Computed values

Formula	Case	Method	Remark	Imaginary vibrational wavenumber of the sulfur atom in a frozen host matrix, lowest of three modes [cm⁻¹]	S vibrational frequency (host atoms fixed, middle of three modes) [cm⁻¹]	Vibrational frequency ν_max of S (highest of 3 modes, fixed host) [cm⁻¹]
one additional S atom incorporated in an amorphous WSi2 matrix	in one cell, at the highest saddle of the easiest endless path, with nearby atoms Si 2.11, Si 2.13, W 2.31 Å away	r²SCAN	a learned potential made the glass	102	354	461